{"compound": "4H-SiC", "space_group": "P63mc", "system": "Au on C's site, 4H polytype, hexagonal (h) C site, charge +1, no free-carrier scattering, 1e20 defects/cm³, averaged over directions", "method": "PBEsol (partly with r2SCAN force constants) + T-matrix and Boltzmann transport", "remark": "the same calculation in r2SCAN missed its lab check on dopants that give free carriers; the defect's scattering is probably a little low; from a small supercell, whose images affect the defect strongly", "κph at T = 200 K [W/m·K]": 95.5, "κph at T = 400 K [W/m·K]": 71.9, "κph at T = 600 K [W/m·K]": 58.3}